| crystal | space group | theory | E_f [eV per atom] |
|---|---|---|---|
| Y2Pt9Al16 | Immm | r2SCAN | -1.06 |
| neodymium copper oxide (Nd4Cu2O7) | C2/m, No. 12 | r2SCAN | -2.88 |
| cerium nickel plutonium oxide (CeNiPuO6) | P-31c, No. 163 | r²SCAN+U | -2.58 |
| Zr2AsTe | P6_3/mmc, No. 194 | r2SCAN | -1.19 |